Simulation summary

MnNaSi₂O₆ clinopyroxene, substitutional Sn impurity at the Mn site, 1 out of 4
functional: PBEsol
remark: doubtful: the cell isn't fully relaxed
substitution energy E_sub: 0.23 eV

AgCa₂TeO₆ [P1], substitutional F impurity at the O site (site 4 of 6), 1 out of 18
functional: HSE06
remark: doubtful: the cells may be in different spin or electronic states, so their differences needn't come from the stated change
substitution energy E_sub: -2.97 eV

WK₃O₃F₃ [R3], substitutional Ba impurity at the K site (site 2 of 3), 1 out of 12
functional: PBEsol
substitution energy E_sub: -0.14 eV

Co₂FeScSb₂ [Pmn2₁], substitutional Ru impurity at the Fe site, 1 out of 4
functional: r2SCAN+rVV10
remark: doubtful: it includes the strain energy of another functional's geometry
substitution energy E_sub: 0.01 eV

cobalt distannide [I4/mcm], substitutional Ta impurity at the Co site, 1 out of 8
functional: r2SCAN
substitution energy E_sub: 0.30 eV

copper germanate, substitutional Cr impurity at the Cu site in a sheet, 1 out of 6
functional: r2SCAN+rVV10
remark: doubtful: it includes the strain energy of another functional's geometry
substitution energy E_sub: -2.44 eV

Al₂ZnCu₄Ti [P4/mmm], substitutional Au impurity at the Zn site, 1 out of 4
functional: vdW-DF-cx
remark: doubtful: it includes the strain energy of another functional's geometry
substitution energy E_sub: 0.21 eV

ordered Sn₀.₂Ge₀.₆Si₀.₂ [Cm], substitutional P impurity at the Ge site (site 1 of 6), 1 out of 18
functional: r2SCAN
remark: doubtful
substitution energy E_sub: 0.50 eV